Crystal; Space group; Case; Functional; Remark; Result
monoclinic CsGaSe2; C2/c; Bi_Se center, 1/16 substitution; PBEsol; -; "total spin magnetic moment of the cell 1 Bohr magnetons; maximum atom-resolved spin moment 0.304 Bohr magnetons"
tetragonal Sr2GeO4; I4/mmm; -; AM05; -; average volume per atom 13 Å³/atom
tetragonal MnAg3S4(100); I-42m; 11.2 Å thick film; LDA; -; net magnetization 0.3 Bohr magnetons per atom
AuAg2In; P-3m1; (10-10) surface, 13.1 Å film; HSEsol; doubtful: it includes the strain energy of another functional's geometry; surface energy γ 0.5 J m-2
BaSiO3; P212121; Ga substituting for Si, 1 in 8; HSE06; -; "calculated largest gap near E_F 4.244 eV; calculated HOMO-LUMO gap 1.702 eV; total spin magnetic moment of the cell 1 Bohr magnetons; maximum atom-resolved spin moment 0.778 Bohr magnetons"
tetragonal Y8Ge5Te; I-4; Pb_Ge center (site 1 of 2), 1/10 substitution; r2SCAN; -; density of electronic states g(E) within roughly 0.4 eV on either side of the Fermi level 0.672 states/eV per atom
triclinic HgHI; P1; atomically thin sheet, 1 monolayer; PET-OMat-S+D3(BJ) (machine-learned potential); -; energy of cleavage 0.1 J m-2
rhombohedral Au5Sn; R32; vanadium substituting for Sn, 1/4 substitution; r2SCAN; doubtful; "density of electronic states g(E) within roughly 0.4 eV on either side of the Fermi level 0.380 states/eV per atom; total spin magnetic moment of the cell 2.624 Bohr magnetons; maximum atom-resolved spin moment 2.481 Bohr magnetons"
orthorhombic Ga2Al2PAs3; Fmm2; As_i× center, 40-site supercell; r2SCAN; -; largest displacement of a host atom 1.159 Å
Ba3Ga2Al3; P63/mmc; Li substituting for Ga, 1 in 8; HISS; -; density of electronic states g(E) within roughly 0.4 eV on either side of the Fermi level 0.347 states/eV per atom
SnGe6Se3Te4; Cm; neutral Se vacancy (site 1 of 3), 42-atom cell, from the pure elements; HSE06; doubtful: it includes the strain energy of another functional's geometry; energy of formation 2.9 eV
rhombohedral PtNiO2(11-20); R-3m; 7.1 Å thick film; PBEsol+DMFT; not the ground state; "long-time d-shell moment in the paramagnet (maximum over sites) 1.756 Bohr magnetons; largest unscreened (instantaneous) d-shell local moment 1.844 Bohr magnetons"
hexagonal ScHfN2; P6_3/mmc; V_N× center, 32-site supercell; HISS; -; density of electronic states g(E) within roughly 0.4 eV on either side of the Fermi level 0.232 states/eV per atom
4H-ZnS; P63mc; B substituting for Zn (site 2 of 2), 1 in 16; LMBJ; doubtful: the moment doesn't fit the electron count, so bands are partly filled on this k-mesh; "total spin magnetic moment of the cell 0.778 Bohr magnetons; maximum atom-resolved spin moment 0.156 Bohr magnetons"
Pb3SnSeTe3; Pmm2; neutral Te interstitial, 32-atom cell, from the pure elements; MACE-MPA-0 (machine-learned potential); -; energy of formation 1.0 eV
monoclinic Zr2In; C2/m; -; r2SCAN; -; average volume per atom 23 Å³/atom
monoclinic Ga2Al2AsSb3; Cm; -; HSE06; -; "calculated largest gap near E_F 0.324 eV; calculated HOMO-LUMO gap 0.324 eV"
tetragonal VFePtPd; I-4m2; -; r2SCAN+rVV10; doubtful: it includes the strain energy of another functional's geometry; formation energy -0.3 eV/atom
monoclinic SrSbS2I(010); P2_1/m; 7.9 Å thick film; SevenNet-0 (machine-learned potential); -; surface energy γ 0.2 J m-2
trigonal Ag3Al5; P3m1; Zn_Al center (site 6 of 10), dopant: Zn, 10%; SCAN+rVV10; -; density of electronic states g(E) within roughly 0.4 eV on either side of the Fermi level 0.335 states/eV per atom
tetragonal Sc5RuPd4; P4/mmm; Sc_Ru× center, 40-site supercell; PBEsol+DMFT; -; "long-time d-shell moment in the paramagnet (maximum over sites) 0.019 Bohr magnetons; largest unscreened (instantaneous) d-shell local moment 1.463 Bohr magnetons"
Ni2GeO4; Fd-3m; Se substituting for Ge, 1 in 8; r2SCAN+rVV10; -; substitutional energy 5.2 eV
orthorhombic Hf2ZrIrAu2Al3(010); Amm2; 17.5 Å thick film; HSE06; -; WF 3.7 eV
tetragonal CaLaSe2; I4_1/amd; Br_Se center, 1/16 substitution; HSE06; -; density of electronic states g(E) within roughly 0.4 eV on either side of the Fermi level 0.322 states/eV per atom
hexagonal VMoN2; P-6m2; Ta_V center, 1/9 substitution; r2SCAN+SOC; -; density of electronic states g(E) within roughly 0.4 eV on either side of the Fermi level 0.450 states/eV per atom
cubic In3GaBi4; P-43m; -; LDA; -; density of electronic states g(E) within roughly 0.4 eV on either side of the Fermi level 0.469 states/eV per atom
tetragonal Ti2Ir2CoCuAl2; P-4m2; Cu_Al× center, 32-site supercell; PBEsol; -; "density of electronic states g(E) within roughly 0.4 eV on either side of the Fermi level 0.575 states/eV per atom; spin polarization around the Fermi energy 18.27 %; total spin magnetic moment of the cell 3.856 Bohr magnetons; maximum atom-resolved spin moment 0.950 Bohr magnetons"
cubic FeCoGaSi(110); F-43m; 7.9 Å thick film; HSE06; doubtful: the cells may be in different spin or electronic states, so their differences needn't come from the stated change; density of electronic states g(E) within roughly 0.2 eV on either side of the Fermi level 0.318 states/eV per atom
rhombohedral Sc4PdNi2Ag; R-3m; V_Ni× center, 32-site supercell; HSE06; -; density of electronic states g(E) within roughly 0.4 eV on either side of the Fermi level 0.540 states/eV per atom
monoclinic In4Sb4SeS3; Cm; -; TPSSh; -; calculated electronic band gap 1.4 eV
tetragonal YRu4P2; P4_2/mnm; Os_Ru center, 1/16 substitution; PBEsol; -; substitutional energy 0.4 eV
monoclinic MgZn5S2Se4; Cm; -; r2SCAN; -; "calculated largest gap near E_F 2.167 eV; calculated HOMO-LUMO gap 2.167 eV"